Calculated properties

| Compound | Symmetry | Case | Functional | Remark | Result |
|---|---|---|---|---|---|
| Ni2HfSb | P63/mmc | r2SCAN structure | HSE06 + Boltzmann transport with a constant mean free path | the same calculation in r2SCAN missed its lab check; so anisotropic that a polycrystal's value can lie far from the mean | apparent carrier concentration from the magnitude of the mean Hall coefficient at 295 K 1.81 ×10²² cm⁻³; ratio of Hall mobility to mean free path (in nm) at 295 K 2.21 cm2/V·s |
| TiF4/C54-TiSi2(131) (Si/Ti-terminated, axis convention a < b < c) | - | - | detailed balance with unit sticking on RPBE//rev-vdW-DF2 | the same calculation in rev-vdW-DF2 missed its lab check on binding energies; some starts fell apart, so it may be short-lived | log10(k_des/s⁻¹) at 200 °C 0.4; log10(k_des/s⁻¹) at 300 °C 3.1; log10(k_des/s⁻¹) at 400 °C 5.1 |
| wurtzite ZnO(0001) with a bridging hydroxyl coverage of 5.6 OH/nm² | - | reaction O-H* + SiH2Cl2 → O-SiH2Cl* + HCl (first ligand exchange), 1.08 nm² supercell | rev-vdW-DF2//r2SCAN+rVV10 | r2SCAN+rVV10 missed its lab check on barriers; the polar slab has an unscreened field; the products lie above the transition state; the saddle covers only part of the step | transition state energy with respect to the isolated reactants -1.00 eV |
| gaseous O3 | - | name: ozone | B2GP-PLYP-D3(BJ)//ωB97X-D3(BJ) | not checked against measurements; DFT may falsely share the charge between the ion's pieces | adiabatic ionization energy (the cation is much stretched) 11.94 eV |
| polar orthorhombic hafnium dioxide | Pca21 | Si(i) | G0W0@r2SCAN + r2SCAN relaxation energies | a lower state may be missing; the host's gap may be too narrow; not converged with the cell's size; not checked against measurements | (2-/0) thermodynamic transition level above the valence band edge 5.06 eV; (4-/2-) thermodynamic transition level above the valence band edge 5.38 eV |
| gaseous GaF2(C2H4) | - | name: (ethylene)difluorogallium | ωB97M-V//ωB97X-D3(BJ) | not checked against measurements | first adiabatic ionization energy 7.60 eV |
| [ZrCl5(H2O)]⁻ anion in water | - | singlet state, octahedral geometry | ωB97M-V/SMD//B3LYP-D4 with no outer waters | - | E(HOMO) -9.938 eV; energy of the lowest unoccupied molecular orbital (which may be diffuse) 0.165 eV; ΔG_solv (implicit solvent) -224.4 kJ mol⁻¹; μ (center-of-mass origin) 7.78 D |
| Ta-doped β-Ga2O3 (C2/m, 8.33% of Ga sites substituted, 3.2×10²¹ cm⁻³) | - | r2SCAN cell dimensions of the dopant-free crystal, periodic neutral dopants on 6-coordinate sites with O ligands, spin-orbit effects excluded | r2SCAN | not checked against measurements; dopant states pin the Fermi level, so the carrier count is an estimate | mean energy of the lowest majority-spin Ta d level in the conduction band (above the valence band edge) 3.71 eV; bottom of the lowest majority-spin Ta d level in the conduction band (above the valence band edge) 3.32 eV; top of the lowest majority-spin Ta d level in the conduction band (above the valence band edge) 3.86 eV; fractional occupation of the lowest-energy majority-spin Ta d level in the CB 100 %; share on Ta of the lowest majority-spin Ta d level in the conduction band 75 % |
| amorphous SiO2 with 4.1 OH/nm² | - | reaction O-H* + HfCpCl3 → O-Hf(C5H5)Cl2* + HCl (HfCpCl3 = trichloro(cyclopentadienyl)hafnium) at a full inhibitor layer of acetic acid (bound by AcOH + OH* → C2H3O2* + H2O; 3.4 per nm²), less one molecule per cell,, 1.45 nm² supercell, gas pressure 10 Pa | transition-state theory on optB88-vdW//r2SCAN+rVV10 | not checked against measurements; one patch of a glass that a learned potential made; the slab has a lower form; with estimated vibrations | base-10 logarithm of the per-site net rate in s⁻¹ at 150 °C, assuming no competing reactions 4.0; base-10 logarithm of the per-site net rate in s⁻¹ at 250 °C, assuming no competing reactions 3.4; base-10 logarithm of the per-site net rate in s⁻¹ at 350 °C, assuming no competing reactions 2.8 |
| gallium(III) nitride | P63mc | O on N's site at the I1 stacking fault on (0001), in the q = +1 charge state | HSE06 on r2SCAN geometries | not checked against measurements | dopant segregation energy at the site closest to the fault plane, taken from the side of the polar fault with the lower dopant energy, negative values meaning segregation is favored 0.078 eV; minimum segregation energy over sites near the planar fault, for the side of the polar fault on which the defect has the lower energy, negative if bound to the fault -0.004 eV |
| gaseous TeCl(SMe) | - | name: chloro(methanethiolato)tellurium | ωB97M-V//ωB97X-D3(BJ) | - | energy change of the cation on relaxation from the neutral geometry -0.24 eV; energy change on structural relaxation of the anion after vertical electron attachment -1.24 eV |
| amorphous In2O3 | - | O atom (of a hydroxyl; neighbours In at 2.14 Å (which has 6 O), In at 2.17 Å (6 O), In at 2.20 Å (5 O); H at 1.044 Å; 1.04 Å from the defect) at interstitial H (charge +1; as a hydroxyl; nearest metals In at 2.5 Å, In at 2.6 Å, In at 2.7 Å, In at 2.7 Å and In at 2.7 Å), broadened by 1 eV, energy scale aligned to the experimental peak of ZnO | LAK with a full core hole on r2SCAN geometries | such values missed their lab check; a learned potential made the glass | O K-edge absorption threshold (taken at a cross-section of 0.25 Mb) 533.07 eV; center of gravity of the O K-edge absorption from 528 to 548 eV 539.88 eV; O K-edge XAS peak position (1st of 2 peaks) 534.5 eV; E_peak (O K-edge XAS, 2nd of 2 peaks) 540.8 eV |
| the gas-phase dissociative electron attachment e⁻ + AlMe(OMe) → AlMe + OCH3⁻ | - | - | r2SCAN-D4//ωB97X-D3(BJ) | not checked against measurements | thermochemical threshold at 0 K 2.09 eV |
| Hf(NH2)I2* → Hf(HI)(NH)I* on Hf/N-terminated HfN(100) | - | - | rev-vdW-DF2 | this method missed its lab check; the program warned about an electronic state | activation energy from the adsorbed reactant 2.31 eV |
| H_i near the interface of Si0.75Ge0.25 pseudomorphically grown on Si(001) | - | depth 1.3 Å in Si (interface 1), bonded to 2 Si in charge state +1 and to 1 Si in charge state -1 | r2SCAN | one site in one model; shallow levels aren't counted | q(EF = E_VBM), Si0.75Ge0.25 1 e; q (EF at Si0.75Ge0.25 CBM) -1 e |
| the gas-phase dissociative ionization e⁻ + TiFCl3 → TiFCl2⁺ + Cl + 2 e⁻ | - | - | r2SCAN-D4//ωB97X-D3(BJ) | not checked against measurements | thermochemical threshold at 0 K 13.01 eV |
| 4H-carborundum | - | (V(Si) + H(i)) complex, 4H polytype, charge -1, spin 1, on the hexagonal site of Si, about C3v symmetry, nucleus: Si with 4 C at 1.83 to 1.91 Å, 1.83 Å from the atom with the most spin, mean of 6 alike | HSE06 | the isotropic part lacks core polarization | isotropic ²⁹Si hyperfine parameter A_iso 11.6 MHz; ²⁹Si anisotropic hyperfine parameter b (with A∥ = a + 2b) -0.46 MHz |
| Dy-doped tetragonal (P42/nmc) Hf0.5Zr0.5O2 with Dy on 12.5% of cation sites and compensating vacancies on 3.12% of O sites | - | fully relaxed Hf14Zr14Dy4O62 supercell, one special quasi-random structure | HSE06 | not checked against measurements; the tetragonal cell is distorted, and is tetragonal only on average; nearer to cubic than to tetragonal | direction-averaged optical permittivity 4.49 |
| dissociative ionization of gaseous POCl2 into POCl + Cl⁺ + 2 e⁻ by electron impact | - | - | CCSD(T)//ωB97X-D3(BJ) | not checked against measurements | thermochemical threshold at 0 K 14.44 eV |
| free-standing (110) slab of monoclinic (P21/c) Hf0.5Zr0.5O2 with 7 cation layers | - | bare, with alternating planes of hafnium and zirconium | HSE06 on r2SCAN+rVV10 geometries | not checked against measurements; the k-mesh can miss a band edge | ionisation energy I measured to the upper of the slab's two vacuum levels 6.45 eV; E_vac − E_VBM at the surface with the lower E_vac 6.32 eV; electron affinity (EA) at the higher-vacuum-level face 1.65 eV; electron affinity relative to the lower of the film's two vacuum levels 1.52 eV; calculated bandgap energy (counting any surface states) 4.80 eV |
| amorphous InGaZnO4 of low density (4.75 g/cm³) | - | O atom (bonded to 1 In, 1 Ga and 1 Zn; 2.31 Å from the defect) at interstitial H (charge +1; as a hydroxyl; nearest metals Zn at 2.4 Å, Ga at 2.5 Å, Ga at 2.6 Å, In at 2.8 Å and In at 3.0 Å) | r2SCAN | not checked against measurements; a learned potential made the glass; includes a lasting rearrangement of the glass; without the cell's charged background, about 0.2 eV higher per unit of positive charge; with the core hole its sign may differ | initial-state O 1s core-level binding energy shift relative to the O average in the defect-free film -0.13 eV; initial-state O 1s core-level shift (CLS) from the same atom's binding energy in the pristine structure 0.19 eV |
| C diffusion in bulk hcp Ru | - | - | r2SCAN | this method missed its lab check | migration barrier of the interstitial C 1.46 eV |
| Zr–La pair (neutral atoms, isolated) | - | lowest-lying state found, measured from the free-atom dissociation limit | scalar-relativistic ωB97M-V | not checked against measurements | interaction energy at a separation of 2.4 Å -2.323 eV |
| amorphous oxide of In and Zn in the atomic ratio 5:1 | - | In atom (bonded to 6 O at 2.14 to 2.43 Å), quenched sample no. 1, free of defects | HSE06 on r2SCAN geometries | such values missed their lab check, which had only other elements; a learned potential made the glass | quadrupole coupling constant C_Q of ¹¹⁵In -206 MHz |
| CH3N(C)CH2CO* dissociation into CH3N(C)CH2* and CO* on Ni(111) | - | - | r2SCAN+rVV10//rev-vdW-DF2 | the same calculation in rev-vdW-DF2 missed its lab check | activation energy from the adsorbed reactant 0.86 eV |
| Ge-substituted Pca2₁ ZrO2, 6.25% of cation sites | - | biaxially strained (+2%) (111) film, one Zr30Ge2O64 special quasi-random supercell, monodomain state, direction 1 the long axis and direction 3 the polar axis, with P measured from fluorite | r2SCAN+rVV10 | not checked against measurements; the polar phase is strongly distorted | e33 -2.12 C/m2; e31 -2.83 C/m2; e32 -2.46 C/m2; e15 -0.45 C/m2; e24 1.02 C/m2 |
| tantalum heminitride | P-31m | Ni(i) | optB86b-vdW on r2SCAN geometries | not checked against measurements | solution energy of Ni relative to bulk Ni 3.09 eV |
| non-crystalline In–Ga–Zn oxide with [In]:[Ga]:[Zn] = 2:1:1 | - | In atom (with a share of the trapped electrons; neighbours O at 2.11, 2.20, 2.23, 2.37 and 2.41 Å; nearest metal Ga at 2.87 Å; 1.83 Å from the defect) at an O vacancy (charge 0; the missing O was bonded to 1 In, 1 Ga and 1 Zn; nearest metals Ga at 1.4 Å, In at 1.8 Å, Zn at 2.0 Å, In at 3.6 Å and In at 3.8 Å) | r2SCAN ΔSCF | not checked against measurements; a learned potential made the glass | In 3d chemical shift in binding energy, referenced to the average of all In sites in the defect-free film -0.43 eV |
| pristine RuAl (110) facet | - | surface Al atom (bonded to 6 Ru and 2 Al, and to O of the adsorbate; level with the adsorbate-free surface's top heavy atom) beside reacted SOCl2 (split into OS (on Al and Ru) and 2 × Cl (on Al and Ru)), adsorbed at a surface density of 1.00 × 10¹⁴ per cm² | r2SCAN ΔSCF on r2SCAN+rVV10 geometries | its lab check passed, but had no case like this; other products may be lower | Al 2p3/2 BE shift from the substrate signal 0.66 eV; Al 2p3/2 CLS in the initial-state approximation, relative to the substrate peak 0.66 eV; Al 2p3/2 XPS shift due to final-state effects, measured from the substrate's own peak 0.00 eV |
| [SbCl3(OH)2]²⁻ in aqueous solution | - | distorted square-pyramidal geometry, singlet state | B3LYP-D4/C-PCM with no outer waters | - | internuclear distance between the most positively charged H and the O bonded to it 0.972 Å; vibrational zero-point energy 72.8 kJ mol⁻¹; coordination number of the Sb center 5 |
| an isolated pair of neutral Ti and Rh atoms | - | lowest electronic state found, the interaction energy over the bare nuclei's repulsion | scalar-relativistic r2SCAN | not checked against measurements | screening function at an interatomic distance of 0.25 Å 0.178; screening function at an interatomic distance of 0.3 Å 0.142; screening function at an interatomic distance of 0.35 Å 0.111; screening function at an interatomic distance of 0.4 Å 0.0883; screening function at an interatomic distance of 0.45 Å 0.0715; screening function at an interatomic distance of 0.5 Å 0.0585 |
| zinc-blende GeSi | - | Pd(Ge), modeled as ordered, uncharged defects at 1E20/cm³ | r2SCAN + T-matrix and Boltzmann transport | this method missed its lab check; rough, as its electronic state depends on the k-points; the real, disordered material conducts heat much less well; rough, as an atom is too loosely held to be harmonic | average phonon-defect relaxation rate 1/τ at 0.5 THz, mass mismatch only 0.0021 ns⁻¹; average phonon-defect relaxation rate 1/τ at 1 THz, mass mismatch only 0.039 ns⁻¹; average phonon-defect relaxation rate 1/τ at 1.5 THz, mass mismatch only 0.26 ns⁻¹; average phonon-defect relaxation rate 1/τ at 2 THz, mass mismatch only 1.4 ns⁻¹; average phonon-defect relaxation rate 1/τ at 3 THz, mass mismatch only 19 ns⁻¹; average phonon-defect relaxation rate 1/τ at 4 THz, mass mismatch only 12 ns⁻¹ |